DFT results

We ran optB88-vdW//rev-vdW-DF2 on the surface reaction CNH2_ads → NH2_ads + C_ads at the Al/Sc-terminated (111) surface of Al3Sc (remark: not checked against measurements; an adsorbed atom has sunk below the surface) and found that its reaction energy (each species adsorbed separately) is -1.35 eV.

When a C atom (in C9H22N3, which has no bond to the surface; bonded to H, N and 2 C; one of 2 alike) of reacted N,N'-diisopropyl-N'',N''-dimethylguanidine (turned into C9H22N3 (with H from the slab, with no bond to the surface)) on hydroxylated α-cristobalite SiO2(101) (single silanols, 4.9 OH/nm²) (θ = 0.61 nm⁻²) is calculated with r2SCAN ΔSCF on r2SCAN+rVV10 geometries (remark: its lab check passed, but had no case like this; other products may be lower), the core-level C 1s binding energy (from the vacuum level of the adsorbate-free surface, calibrated to one measured line) is 292.16 eV.

When the aqueous cleavage of the Si-O bond of Si(OH)3-OSiH3 (a cluster model of SiO2) by F⁻ (no further explicit waters, etchant at 1 mol/L, associative path) is calculated with LC-ωPBE-D3(BJ)/SMD//B3LYP-D4 (remark: this method missed its lab check; with so few waters the separated reactants lie too high, so the etchant seems too reactive), the Gibbs energy barrier at 25 °C (largest rise from the reactants or any minimum reached first) is 46.7 kJ/mol and the log10 of the Eyring rate per bond in s⁻¹ (25 °C, 1 mol/L of etchant) is 4.6.

We ran DD-r2SCAN on the copper interstitial next to substitutional carbon (Cu(i)–C(Si)) in diamond cubic Si (Fd-3m) (total magnetic moment 0 μB for q = +1 and 1 μB for q = 0) (remark: one charge is never the lowest (negative U); the pair isn't bound at some charges; such values missed their lab check) and found that its vertical emission energy if radiative (electron capture at charge +1) is 0.20 eV, its vertical photoionization energy (electron release from charge 0) is 0.27 eV, its vertical emission energy if radiative (hole capture at charge 0) is 0.88 eV and its vertical photoionization energy (hole release from charge +1) is 0.95 eV.

When an isolated Ir adatom at an Al-alloyed B-type step edge on Ir(111) (Al in alternate edge sites) is calculated with transition-state theory on r2SCAN+rVV10 (remark: this method missed its lab check on barriers; the adatom is metastable, as it's lower once it enters or rearranges the surface; the program warned about an electronic state; the added element's arrangement is assumed), the rate per path of descending the step by a hop (25 °C) is 0.039 s⁻¹, the rate per path of descending the step by a hop (100 °C) is 23 s⁻¹, the rate per path of descending the step by a hop (250 °C) is 32000 s⁻¹ and the rate per path of descending the step by a hop (400 °C) is 1.8e+06 s⁻¹.

When the surface reaction TiCpCl3(ads) + AlH2(ads) → TiCpCl2(ads) + AlH2Cl(ads) on Al-terminated Al3Ti(110) is calculated with harmonic transition-state theory on RPBE//rev-vdW-DF2 (remark: only an estimate, as no saddle converged), the log10 of the forward rate constant in s⁻¹ (200 °C, per site at unit coverages) is 4.1, the log10 of the forward rate constant in s⁻¹ (300 °C, per site at unit coverages) is 5.3, the log10 of the forward rate constant in s⁻¹ (400 °C, per site at unit coverages) is 6.2 and the log10 of the backward rate constant in s⁻¹ (300 °C, per site at unit coverages) is -0.1.

When the reaction [C6H6N]* + Mo(PhEt)2 → [C6H6N]Mo(PhEt)* + PhEt (Mo(PhEt)2 = bis(ethylbenzene)molybdenum) at a full inhibitor layer of aniline (bound by aniline + OH* → C6H6N* + H2O; 4.5 per nm²), less one molecule per cell, on amorphous Al2O3 with 7.2 OH/nm² (cell footprint 1.11 nm²) is calculated with HSE06-D3(BJ)//r2SCAN+rVV10 (remark: not checked against measurements; from a constrained structure, not a true saddle; one patch of a glass that a learned potential made; the constraint may raise the top; the slab has a lower form), the transition-state energy (relative to the separated reactants) is 3.10 eV and the activation barrier (from the adsorbed state) is 4.07 eV.

We ran ωB97M-V without VV10//ωB97X-D3(BJ) on gaseous Hf(NH2) (name: amidohafnium) and found that its dipole moment is 0.51 D.

We ran DLPNO-CCSD(T)/CBS//B3LYP-D4 plus ωB97M-V/SMD solvation on H3O⁺-promoted acid hydrolysis of the Si-Cl bond of the halogen-etched Si model cluster Si(SiH3)3-Cl in water (with 3 extra explicit water molecules and 1 M etchant, via an associative route) (remark: this method missed its lab check; the change with temperature is unreliable; probably too high, as the hydronium must stay beside the bond) and found that its log10 of the Eyring rate per bond in s⁻¹ (80 °C, 1 mol/L of etchant) is -2.6 and its log10 of the Eyring rate per bond in s⁻¹ (160 °C, 1 mol/L of etchant) is -1.7.

We ran r2SCAN+rVV10 on polar orthorhombic (Pca21) ZrO2 with Mg on 3.12% of the cation sites and compensating vacancies on 1.56% of the O sites ((001) film at +1% biaxial strain, one quasi-random Zr31MgO63 cell) and found that its effective coordination number of Mg is 5.3, its mean bond length of Mg is 2.100 Å, its effective coordination number of Zr is 6.6, its mean bond length of Zr is 2.149 Å, its effective coordination number of O is 3.4 and its mean bond length of O is 2.147 Å.

We ran DFT (r2SCAN) on an O atom (of a hydroxyl; neighbours Zn at 2.11 Å (which has 4 O), In at 2.28 Å (5 O), In at 2.48 Å (5 O); H at 0.982 Å; 0.98 Å from the defect) at interstitial H (charge +1; as a hydroxyl; nearest metals In at 2.5 Å, Zn at 2.7 Å, In at 2.8 Å, Ga at 2.9 Å and In at 3.1 Å) in amorphous indium gallium zinc oxide with an atomic ratio of In:Ga:Zn = 2:1:2 (remark: not checked against measurements; a learned potential made the glass; without the cell's charged background, about 0.2 eV higher per unit of positive charge; with the core hole its sign may differ) and found that its initial-state O 1s binding-energy shift (relative to its element's mean in the defect-free film) is 0.78 eV and its initial-state O 1s binding-energy shift (relative to the same atom without the defect) is 0.93 eV.

We ran CCSD(T)//ωB97X-D3(BJ) on the gas-phase electron-impact dissociative ionization SiCl3(NCO) + e⁻ → Cl⁺ + SiCl2(NCO) + 2e⁻ (remark: not checked against measurements) and found that its thermochemical threshold energy at 0 K is 17.67 eV.

When the reaction ZrF2(OH)2(g) + e⁻ → ZrF(OH)2⁺(g) + F⁻(g) + e⁻ is calculated with r2SCAN-D4//ωB97X-D3(BJ) (remark: not checked against measurements), the thermochemical threshold energy at 0 K is 10.18 eV.

We ran rev-vdW-DF2 on CHC/Mo(321) (1.11 nm² of surface per periodic cell) and found that its work function (4.5 per nm²) is 4.39 eV, its mean Bader charge per adsorbate (4.5 per nm²) is -1.42 e, its work function (5.4 per nm²) is 4.33 eV, its mean Bader charge per adsorbate (5.4 per nm²) is -1.40 e, its work function (7.2 per nm²) is 4.15 eV and its mean Bader charge per adsorbate (7.2 per nm²) is -1.21 e.

When the reaction Pt(CH2CHCH2)2(g) + SiH4(g) → PtSi(s) + 2 CH3CHCH2(g) + H2(g) is calculated with ωB97M(2) with measured sublimation enthalpies and rev-vdW-DF2's formation energy of the solid (remark: the same calculation in ωB97M-V missed its lab check), the reaction enthalpy at 298 K is -3.33 eV.

We ran HSE06 + Boltzmann transport with a constant relaxation time on θ-TaN (r2SCAN-relaxed structure) (remark: the same calculation in r2SCAN missed its lab check on Hall coefficients for a constant mean free path; its Fermi surface is small, so slight doping could change this greatly) and found that its ordinary weak-field Hall coefficient at 295 K (negative if electron-like) (field along a) is 614 ×10⁻¹⁰ m³/C, its ordinary weak-field Hall coefficient at 295 K (negative if electron-like) (field along c) is 497 ×10⁻¹⁰ m³/C and its ordinary weak-field Hall coefficient at 295 K (negative if electron-like) (averaged over directions) is 575 ×10⁻¹⁰ m³/C.

We ran DFT (r2SCAN) on the C54 TiSi2(001)/TiSi2(001) interface with 28.8 O atoms/nm² (named from the bottom of the stack upward, close-packed rows mutually parallel, a and c taken as the shortest and longest axes) (remark: this method missed its lab check; an idealized interface; it has moments that may be an artifact; a lower structure may exist) and found that its work of separation (at the weakest cut) is 1.02 J/m².

When a vacuum-separated HfO2 (100) slab containing 8 cation layers and constructed from the monoclinic structure (space group P21/c) (pristine surface) is calculated with HSE06 on r2SCAN+rVV10 geometries (remark: this method missed its lab check; the k-mesh can miss a band edge), the ionisation energy (from the bulk band edge, mean of both faces) is 8.67 eV.

When tetragonal HfO2 (P42/nmc) whose O sites are 1.56% vacant, uncompensated (in its most stable orientation for a coherent match to the (111) plane of the polar polymorph under +2% biaxial strain, Hf32O63 supercell) is calculated with DFT (r2SCAN) (remark: not checked against measurements; the tetragonal cell is distorted, and is tetragonal only on average), the calculated band gap (counting any defect levels) is 1.96 eV.

We ran rev-vdW-DF2 on adsorbed C atom on CO-precovered Rh(111), CO precoverage 9.9 × 10¹⁴ cm⁻² (1.01 nm² of surface per periodic cell) and found that its net Bader charge on the adsorbate is -0.34 e, its work function change on adsorption is -0.12 eV and its highest harmonic wavenumber of the adsorbate is 561 cm-1.

We ran LC-ωPBE-D3(BJ)/SMD//B3LYP-D4 with no outer waters on the equilibrium in water between reactants [VO2(OH)2]⁻ + C2H4O2 and products [VO2(C2H3O2)(OH)]⁻ + H2O (ligand, in any protonation state: acetate) (remark: not checked against measurements, and ωB97M-V/SMD's mean absolute error on binding constants is 8.1 log units) and found that its log10 of the equilibrium constant at 25 °C is 0.2.

When Bi solute atom at the [001] symmetric tilt Σ5 (210) grain boundary in face-centred cubic Cu (solute on the Cu site 1.7 Å away from the interface plane, boundary area of 0.86 nm² per solute atom) is calculated with DFT (r2SCAN) (remark: this method missed its lab check), the segregation energy from a substitutional site in bulk Cu (negative if bound) is -0.97 eV.

When Si dangling bond back-bonded to two Si and one O near the interface of the HfO2/SiO2/Si(001) stack (0.5 Å into the Si from interface 4, the lower (001) face of Si against SiO2, total charge 0, reaction: Si-H → bare Si + H on a nearby anion) is calculated with HISS + transition-state theory with a kT/h prefactor (remark: one path at one site in one model; the same calculation in HSE06 missed its lab check), the log10 of the zero-point-corrected forward rate per second (at 125 °C) is -23.9 and the log10 of the zero-point-corrected forward rate per second (at 400 °C) is -8.6.

We ran r2SCAN+SOC + a Boltzmann size-effect model on tetragonal hafnium cobalt silicide HfCo2Si2 (I4/mmm) (Fuchs–Sondheimer p = 0, no grain-boundary scattering, averaged over orientations) (remark: not checked against measurements; its bulk resistivity comes from a calculation that missed its lab check) and found that its thin-film resistivity at 295 K (5 nm thick) is 29.3 μΩ cm, its thin-film resistivity at 295 K (10 nm thick) is 22.2 μΩ cm, its thin-film resistivity at 295 K (20 nm thick) is 18.4 μΩ cm and its thin-film resistivity at 295 K (50 nm thick) is 16.1 μΩ cm.